Calculated properties

| Crystal | Symmetry | Case | Theory | Remark | Result |
|---|---|---|---|---|---|
| Ba2Bi2O7 | Imma | Mn on Bi's site, site 4b at 0 0 0.5 | r2SCAN with HSE06 band edges | further charges may be stable | no. of unpaired electrons for defect charge +2 2; no. of unpaired electrons for defect charge +1 1 |
| h-BN | P6₃/mmc | C_N–C_B pair | PBE0 | - | pairing energy (C_B⁺ + C_N⁰ → (C_B-C_N)⁺, positive means attraction) 1.00 eV; pairing energy (C_B⁺ + C_N⁻ → (C_B-C_N)⁰, positive means attraction) 2.87 eV; pairing energy (C_B⁰ + C_N⁻ → (C_B-C_N)⁻, positive means attraction) 1.15 eV |
| Sr6ZrO8 | Fm-3m | Al on Zr's site | r2SCAN with HSE06 band edges | further charges may be stable | zero-phonon line energy E_ZPL for capture of an electron by the defect with charge 0 3.65 eV; reorganisation energy λ for electron capture by a centre of charge 0 1.27 eV; ⟨ħω⟩ (e⁻ capture, initial q = 0) 50 meV; HR factor S, lower limit (e⁻ capture, charge state 0) 25.2; classical barrier for nonradiative electron capture in the 0 charge state 1.13 eV; PL peak position for radiative electron capture by the 0 charge state 2.39 eV |
| LaNi₂Ge₂(101) slab | I4/mmm | terminated by a half-occupied layer of La, with Ni beneath | DFT (r2SCAN) | - | E_surf 1.38 J/m2 |
| Gd₇YO₁₂ | I2₁2₁2₁ | V_O⁰ defect, site 8d at 0.1 0.14 0.37, O-rich | DFT (r2SCAN) | - | formation energy E_f 6.79 eV |
| CaFe₀.₂₅V₀.₇₅O₃ | Pnma | random substitutional alloy | r2SCAN+U | - | mean magnitude of ms(Fe) inside atomic spheres 3.89 μ_B; mean magnitude of ms(V) inside atomic spheres 0.50 μ_B |
| SrRh | R3̄m | - | r2SCAN+rVV10 | - | E_f -0.17 eV/atom |
| K₂CuNbS₄(001) slab | Fddd | K-terminated, with 2 S beneath, from the bulk band edges | hybrid DFT (HSE06) | - | conduction band minimum below the vacuum level 2.37 eV |
| keutschite (AgCu₂AsS₄) | - | Cu_As defect | r2SCAN with HSE06 band edges | further charges may be stable | no. of unpaired electrons for defect charge 0 0.00; no. of unpaired electrons for defect charge -1 1 |
| Tl3SbS4 | P-1 | (001) surface, ending in Tl over S | r2SCAN+rVV10 | - | direction-averaged surface stress (tensile positive) 0.0 N/m |
| monoclinic Ba₂BiSbO₆ | - | Co_Sb defect | r2SCAN with HSE06 band edges | further charges may be stable | (0/−) CTL above the VBM 0.79 eV; (0/−) CTL below the CBM 2.02 eV; (−/2−) CTL above the VBM 1.27 eV; (−/2−) CTL below the CBM 1.54 eV; (2−/3−) CTL above the VBM 1.67 eV; (2−/3−) CTL below the CBM 1.14 eV |
| TaSbO₄(110) slab | Pnna | O-terminated, with O, O, Ta and O beneath, from the bulk band edges | DFT (r2SCAN) | - | ionization potential 7.03 eV |
| CaMg3(CO3)4 | R32 | interstitial Mg | r2SCAN with HSE06 band edges | further charges may be stable | ZPL (h⁺ capture at q = +1) 4.34 eV; relaxation energy E_rel (hole capture, initial charge +1) 2.58 eV; average phonon energy for hole capture in charge state +1 93 meV; lower bound on the electron–phonon coupling strength (Huang–Rhys S) for hole capture at defect charge +1 27.8; classical hole capture barrier (q = +1) 0.30 eV; luminescence band maximum for radiative capture of a hole by the defect with charge +1 1.77 eV |
| willemite (Zn₂SiO₄) | - | (213̄1) slab, Zn-terminated, with Zn and 3 O beneath, from the bulk band edges | DFT (r2SCAN) | - | conduction band minimum below the vacuum level 4.09 eV |
| Ag3Cu3P2S8 | P1 | interstitial S | r2SCAN with HSE06 band edges | further charges may be stable | (0/2−) CTL above the VBM 1.90 eV; (0/2−) CTL below the CBM 0.44 eV |
| diamond cubic Si | Fd-3m | interstitial F next to interstitial F | hybrid DFT (HSE06) | - | pairing energy (Fᵢ⁺ + Fᵢ⁺ → (Fᵢ-Fᵢ)²⁺, positive means attraction) -0.17 eV; pairing energy (Fᵢ⁻ + Fᵢ⁺ → (Fᵢ-Fᵢ)⁰, positive means attraction) 1.40 eV |